CsCl-type AlSc, -1.2% isotropic strain within the (001) plane | GGA-PBE | density of states within about 0.2 eV of the Fermi level 0.427 states/eV per atom | mean Fermi velocity 4.558 10⁵ m/s | energy relative to the unstrained cell 0.929 meV/atom | mean in-plane stress, positive in tension -0.624 GPa
Ta2NbCN2 in P-6m2, No. 187, in the unit cell of NbW2CN2 | revPBE | density of states within about 0.2 eV of the Fermi level 0.361 states/eV per atom
Ge3Sn in P-4m2 | LDA (remark: doubtful) | density of states within about 0.2 eV of the Fermi level 0.050 states/eV per atom
SnZrSe3Te in P3m1, No. 156 | LDA | density of states within about 0.2 eV of the Fermi level 0.159 states/eV per atom
FeMoPPb in Pm, No. 6 | vdW-DF-C09 | density of states within about 0.2 eV of the Fermi level 0.540 states/eV per atom | spin polarisation near the Fermi level -22.97 % | largest spin moment on one atom 1.043 μB
ordered Hf0.5Zr0.5N in P-6m2, No. 187, -3% isotropic strain within the (11-20) plane | GGA-PBE | density of states within about 0.2 eV of the Fermi level 0.233 states/eV per atom | mean in-plane stress, positive in tension -18.65 GPa
B2 InPd, at a pressure of 3 GPa | GGA-PBEsol | density of states within about 0.2 eV of the Fermi level 0.333 states/eV per atom | mean Fermi velocity 10.34 10⁵ m/s | melting point 1496 K [experiment: InPd (CsCl type, Pm-3m) at ambient pressure: melting point = 1285 °C, or 1558 K]
Zn5Er in P6/mmm, No. 191, -0.5% axial strain in the [0001] direction | GGA-PBE (remark: doubtful: the cells may be in different spin or electronic states, so their differences needn't come from the stated change) | density of states within about 0.2 eV of the Fermi level 2.015 states/eV per atom | spin polarisation near the Fermi level -83.42 % | largest spin moment on one atom 2.407 μB | energy relative to the unstrained cell 40.66 meV/atom | uniaxial stress, positive in tension -0.670 GPa
YHF in F-43m, at 8 GPa | GGA-PBE | density of states within about 0.2 eV of the Fermi level 0.390 states/eV per atom | mean Fermi velocity 4.565 10⁵ m/s
NiFe2 in P-3m1, No. 164 | GGA-PBE | density of states within about 0.2 eV of the Fermi level 0.964 states/eV per atom | mean Fermi velocity 3.041 10⁵ m/s | spin polarisation near the Fermi level -65.94 % | largest spin moment on one atom 2.616 μB | energy relative to the I4/mmm structure 58.54 meV/atom
ZrTe2 in P-3m1, No. 164, in the unit cell of PtTe2 | LDA+SOC | density of states within about 0.2 eV of the Fermi level 0.562 states/eV per atom | mean Fermi velocity 4.242 10⁵ m/s
Cu5Pt in Cmmm, No. 65, -2% axial strain in the [001] direction | GGA-PBEsol | density of states within about 0.2 eV of the Fermi level 0.314 states/eV per atom | energy relative to the unstrained cell 1.554 meV/atom | uniaxial stress, positive in tension -1.831 GPa